Simulation summary

Lu<sub>2</sub>AgTaO<sub>6</sub> [R3]; r2SCANh; volume 13 Å³ per atom
filled skutterudite LaRu<sub>4</sub>As<sub>12</sub> [Im-3]; r2SCAN; volume 18 Å³ per atom
MgAu<sub>2</sub>O<sub>4</sub> [I4<sub>1</sub>/a]; r2SCAN+rVV10; volume 16 Å³ per atom
ordered NiSn<sub>0.5</sub>Ge<sub>0.5</sub> [Pmn2<sub>1</sub>]; r2SCAN; volume 15 Å³ per atom